{"compound": "ZrO2", "space_group": "Pbca, orthorhombic", "method": "r2SCAN shifted to the HSE06 gap", "zero-frequency electronic refractive index": 2.02, "high-frequency dielectric constant ε∞": 4.09, "589 nm refractive index": 2.06, "long-wavelength birefringence": 0.021, "optical birefringence at 589 nm": 0.025, "Abbe no.": 38, "experiment": "ZrO2 (baddeleyite, P21/c): size of the birefringence 0.07 (single crystal, at 589 nm); ZrO2 (phase not stated): refractive index 2.2 (average index), electronic permittivity 4.8 (from refractive index squared)"}
{"compound": "CaMg4Ge2", "space_group": "P42/mnm", "method": "r2SCAN", "volume-normalised absorption cross-section of a small spherical particle in water over 400–700 nm [μm²/μm³]": 12, "volume-normalised absorption cross-section of a small spherical particle in water over 700–1350 nm [μm²/μm³]": 4.0}
{"compound": "Mg30ZnCrO32", "space_group": "P4/mmm, tetragonal", "method": "r2SCAN+U", "bulk-to-shear modulus ratio": 1.37, "longitudinal wave velocity [km s⁻¹]": 9.37, "sound velocity vT (shear mode) [km s⁻¹]": 5.70, "Debye sound velocity vD [km s⁻¹]": 6.30, "Debye temperature TD [K]": 889, "κph,min [W/m·K]": 2.6}
{"compound": "Cs2NpSnTe4", "space_group": "P2/m, monoclinic", "method": "r2SCAN+rVV10 shifted to the HSE06 gap", "refractive index at 589 nm for light polarized nearly perpendicular to the ab plane": 2.90, "index of refraction at 589 nm along a principal axis tilted 3° from a": 3.42, "refractive index along the b axis at 589 nm": 3.54}
{"compound": "K2Zn4Mn2Si4O15", "space_group": "Imm2, orthorhombic", "method": "r2SCAN+U", "Zn quadrupolar coupling constant CQ (absolute value) [MHz]": 12.2, "Zn NQR frequency ν_NQR (highest line) [MHz]": 3.55, "electric field gradient Vzz at Mn [×10²¹ V/m²]": 1.92, "EFG asymmetry parameter η at the Mn site": 0.54, "Mn quadrupolar coupling constant CQ (absolute value) [MHz]": 15.3, "Mn NQR frequency ν_NQR (highest line) [MHz]": 4.36}
{"compound": "KGdS2", "space_group": "R-3m, rhombohedral", "method": "r2SCAN+rVV10", "electron density-of-states effective mass [m0]": 1.2, "conduction-band effective DOS at 300 K [per cm³]": 3.5e+19, "separation between the lowest conduction band and the next one of the same spin [eV]": 0.04, "valence-band hole effective mass [m0]": 0.97, "hole DOS mass mdh [m0]": 1.7, "NV (300 K) [per cm³]": 5.4e+19}
{"compound": "Sc10Sb3Te3", "space_group": "P-62m, hexagonal", "method": "r2SCAN", "orbital-resolved DOS at EF for Sc 3d (eV⁻¹ per Sc atom)": 0.66, "orbital-resolved DOS at EF for Sb 5s (eV⁻¹ per Sb atom)": 0.003, "orbital-resolved DOS at EF for Sb 5p (eV⁻¹ per Sb atom)": 0.060, "orbital-resolved DOS at EF for Te 5s (eV⁻¹ per Te atom)": 0.004, "orbital-resolved DOS at EF for Te 5p (eV⁻¹ per Te atom)": 0.054}
{"compound": "Fe6CoGe", "space_group": "R-3m", "method": "r2SCAN", "density of states at the Fermi level [per eV per atom]": 0.54}
{"compound": "Sr2RuRh3Si4", "space_group": "P-4m2, tetragonal", "method": "r2SCAN", "Ru 4d electron count per atom (filled states)": 7.7, "centre of gravity of the occupied Ru 4d states with respect to the Fermi energy [eV]": -2.53, "Rh 4d electron count per atom (filled states)": 8.5, "centre of gravity of the occupied Rh 4d states with respect to the Fermi energy [eV]": -3.28, "Si 3p electron count per atom (filled states)": 2.9, "centre of gravity of the occupied Si 3p states with respect to the Fermi energy [eV]": -3.45}
{"compound": "K2Pa(PO4)2", "space_group": "P-3, trigonal", "method": "r2SCAN", "spin splitting between the valence band edges [eV]": 3.55, "spin splitting between the conduction band edges [eV]": 0.19}
{"compound": "Rb3ZnB5O10", "space_group": "P2_1/c, monoclinic", "method": "r2SCAN", "conduction-band effective mass along the [10−1] axis [m0]": 0.52, "electron effective mass me* at 18° to [101] [m0]": 0.56, "electron effective mass me* along the b direction [m0]": 0.57}
{"compound": "Ag2CuCdCl6", "space_group": "P1, triclinic", "method": "r2SCAN", "electron effective mass me* at 14° from a [m0]": 4.3, "electron effective mass me* at 17° to [1−11] [m0]": 37}